Simulation summary

We ran PET-OMat-S (machine-learned potential) on Y3As2Bi [P-3m1, No. 164] (+1.6% biaxial strain in the (0001) plane) and found that its V/N is 27.4 A^3/atom.